First-principles data

DFT-PBE gives a sheet of HfZrS4 an E_vac − E_VBM of 6.4 eV. SevenNet-0 (machine-learned potential) predicts that Ca6SnO8 in Fm-3m has a K0 of 97 GPa. MACE-MPA-0 (machine-learned potential) predicts that Sc6MgCdC2 in Fm-3m (biaxially strained by +1.5% in the (001) plane) has a V/N of 19 Å^3/atom. DFT-PBE predicts that Hf2S in P63/mmc (+1.5% biaxial strain in the (11-20) plane, other dimensions held) has an average distance from each atom to its closest neighbor of 2.656 Å, a smallest first-neighbour distance of hafnium of 2.656 Å and a maximum distance from Hf to its first-shell neighbors of 2.664 Å. DFT (LDA) gives Ni2In-type Mg2Sn in P6_3/mmc (remark: doubtful) an electronic DOS in a window of about ±0.2 eV centered on the Fermi energy of 0.358 states/eV per atom. DFT-PBEsol gives HgZnS2 in P3m1 a mh* (harmonic average over directions) of 0.173 m_0. DFT-PBEsol predicts that Mg2ScTa in Pmm2 (+2% biaxial strain in the (001) plane, other dimensions held) has an average distance from each atom to its closest neighbor of 2.946 Å, a smallest first-neighbour distance of tantalum of 2.959 Å and a maximum distance from Ta to its first-shell neighbors of 3.201 Å. DFT-r2SCAN gives ScAl3C3 in P6_3/mmc (+2.25% (0001) biaxial strain, out-of-plane dimension fixed) a computed minimum direct energy gap of 1.711 eV. PBE+U predicts that RbKNiF4 in P4/mmm has a net magnetic moment μ of 0.0 Bohr magnetons per atom. DFT (LDA) gives α-NaS (biaxially strained by -1% in the (0001) plane) a CBM effective mass of 0.37 m_0. SevenNet-0 (machine-learned potential) predicts that LiSnN in P6_3mc has a V/N of 16 Å^3/atom. CHGNet 0.3.0 (machine-learned potential) gives CuAu-ordered InGaSb2 (+1% (001) biaxial strain, out-of-plane dimension fixed) a wavenumber of the lowest-lying optical phonon at the Brillouin zone centre (negative if imaginary) of 37.52 1/cm. revTPSS predicts that LuPb2NbO6 in P4/mmm (remark: doubtful: it includes the strain energy of another functional's geometry) has a formation energy per atom of -2.2 eV per atom. DFT-PBE gives Hf2Ti2VSi3 in Pm a net magnetic moment μ of 0.1 Bohr magnetons per atom. PET-OMat-S (machine-learned potential) gives TaNbP2 in P-6 (remark: without LO-TO splitting) a maximum zone-center phonon frequency (no LO-TO splitting) of 400 1/cm. Stillinger-Weber (force field) gives Cd6S2Se3Te in P3m1 (remark: without LO-TO splitting) a maximum zone-center phonon frequency (no LO-TO splitting) of 361 1/cm.